| formula | symmetry | system | functional | remark | mean biaxial stress (tension positive) [GPa] |
|---|---|---|---|---|---|
| Na2CaSnO4 | C2/m | +0.8% biaxial strain in the (010) plane | DFT-LDA | - | 1.459 |
| Ni3Fe2 | R-3m, no. 166 | +1.5% equibiaxial strain in (0001) | GGA-PBEsol | - | 6.009 |
| InScO3 | R3c, no. 161 | +2.4% equibiaxial strain in (0001) | GGA-PBEsol | - | 7.556 |
| calcite-type gallium borate | R-3c, no. 167 | -3% equibiaxial strain in (0001) | GGA-PBE | - | -15.41 |
| zinc blende cadmium telluride | - | +2% (111) biaxial strain, out-of-plane dimension fixed | GGA-PBE | - | 1.516 |
| WMo3Te8 | Imm2 | -2.4% biaxial strain in the (010) plane | rVV10 | - | -3.579 |
| Co4MnW3P4 | Pm, no. 6 | -0.8% equibiaxial strain in (010) | GGA-PBEsol | doubtful | -2.448 |
| GeSi5N8 | I-4, no. 82 | +1.5% equibiaxial strain in (001) | GGA-PBE | - | 5.192 |
| M'-yttrium tantalate | - | -2.25% (001) biaxial strain, out-of-plane dimension fixed | GGA-PBEsol | - | -9.091 |
| SnHfSi2O8 | I-4m2, no. 119 | +3% equibiaxial strain in (110) | GGA-PBE | - | 8.533 |
| Nb3TaP4 | Pmm2, no. 25 | +2.4% (010) biaxial strain, out-of-plane dimension fixed | r²SCAN | - | 9.609 |
| Ni2PrB2C | I4/mmm, no. 139 | +2.4% equibiaxial strain in (110) | GGA-PBEsol | - | 7.715 |